DFT results

[DFT-r2SCAN] MgPb3S4 (R-3m), (11-20) surface, 10.1 Å film: ionization energy = 4.7 eV
[vdW-DF2] PdCoNiRhO6 (R3): largest spin moment on one atom = 1.345 μB